Q: What does DFT-PBE give for In3Ga2AlN6 (#8)?
A: The volume is 13.6 Å³/atom.